When an In atom (with a share of the trapped electrons; neighbours O at 2.16, 2.18, 2.19 and 2.38 Å; nearest metal In at 2.86 Å; 2.07 Å from the defect) at an O vacancy holding one H (charge -1; as H on metal; the missing O was bonded to 1 In, 1 Ga and 2 Zn; nearest metals In at 1.7 Å, In at 2.1 Å, Zn at 2.2 Å, Ga at 2.7 Å and Zn at 3.2 Å) in amorphous 1:1:2 indium-gallium-zinc oxide is calculated with HSE06 on r2SCAN geometries (remark: such values missed their lab check, which had only other elements; a learned potential made the glass; metals trap two of the electrons, and in HSE06 such forms are almost never as stable as charge +1; includes a lasting rearrangement of the glass), the quadrupole coupling constant C_Q of ¹¹⁵In is -268 MHz and the electric field gradient asymmetry parameter is 0.72.
When the etch step (*O)2SiF2 + H2(g) → (*O)SiHF2 + *OH (H2 breaking the Si-O back bond) on geminal-silanol-terminated α-quartz SiO$_2$(0001) (9.7 OH nm⁻²) (simulation cell of 1.44 nm²) is calculated with r2SCAN+rVV10, the ZPE(TS) − ZPE(adsorbed reactant) is 0.05 eV, the ZPE(TS) − ZPE(separated reactants) is 0.11 eV, the zero-point energy correction to the adsorption energy prior to reaction is 0.06 eV and the vibrational zero-point correction to the product energy with respect to the infinitely separated reactants is 0.24 eV.
We ran ωB97M-V without VV10//ωB97X-D3(BJ) on gaseous Ga(OH2) (name: aquagallium) (remark: not checked against measurements) and found that its electronic contribution to the mean static polarizability is 11.5 Å^3.
When the etch step (*N)2SiF2 + NH3(g) → (*N)SiF2(NH2) + *NH (NH3 breaking the Si-N back bond; once the site has reacted with 1 HF; the site also has a dative bond to *NH2) on β-Si3N4(0001) with 6.0 NH2 and 6.0 NH per nm² (1.50 nm² cell) is calculated with rev-vdW-DF2//r2SCAN+rVV10 (remark: r2SCAN+rVV10 missed its lab check on barriers), the E(TS) − E(adsorbed state) is 1.45 eV and the E$_{TS}$ relative to the separated reactants is 1.04 eV.